We ran TPSS on Cs2AsCl5 in I4mm (remark: doubtful) and found that its conduction-band effective mass is 2.39 m_e. We ran optB88-vdW on cubic AlNbO$_4$ in F$\bar{4}$3m, No. 216 and found that its conduction-band effective mass is 2.29 m_e. When trigonal RbCdBiF$_6$ in P312, No. 149 is calculated with r2SCAN+D3(BJ), the conduction-band effective mass is 1.14 m_e. When tetragonal Cs$_2$InCl$_5$ in I4mm, No. 107 is calculated with AM05, the conduction-band effective mass is 0.69 m_e.